compound  space group  method  remark  formation energy [eV/atom]
LaNi<sub>4</sub>Si<sub>2</sub>  I4/mcm, no. 140  HSE06  doubtful: it includes the strain energy of another functional's geometry  -0.58